DFT results

formula	functional	result
a Σ27(115) grain boundary in Cu with C in hole 1 and C for its roomy atom	r²SCAN	excess volume per unit area 1.18 Å; specific resistance 0.762 fΩ m²
Ga for Si in plane 5 (site 2, with 4 Si as neighbours) at a contact of amorphous Ti0.50Si0.50 on Si, sample 1	r²SCAN (VASP, relaxed)	bulk-to-site segregation energy -0.59 eV; electron Schottky barrier shift ΔφBn 0.811 eV; extra volume due to the impurity atom -0.0319 Å³